Computed values

* Rb2K3AuP2 (P6_3/mmc): HSE06 hybrid DFT theoretical band gap 1.01 eV
* C22H16N2O (P1): r2SCAN+rVV10 energy of formation 0.01 eV/atom
* Mg6Pd5Sn (Immm): r2SCAN meta-GGA permittivity at 633 nm (ε1) -12, permittivity at 633 nm (ε2) 11
* MgPdPtZn (F-43m): r2SCAN meta-GGA interband ε2 (3 eV) 7.6, interband ε2 (5 eV) 5.2
* AgHgBr2Cl (P2_1/m): HSE06 hybrid DFT theoretical band gap 1.77 eV
* NaCaMnBr6 (P312): r2SCAN+U+rVV10 net moment 0.44 μB/atom
* Zr3NiPt2ZnIn2 (Amm2): r2SCAN meta-GGA elastic constant (C44) 72.2 GPa, elastic constant (C55) 85.4 GPa, elastic constant (C66) 77.6 GPa
* RbLiMn2I8 (P-3): r2SCAN+U+rVV10 field gradient's asymmetry (Mn) 0.00, quadrupole coupling size (Mn) 0.606 MHz, highest NQR line (Mn) 0.182 MHz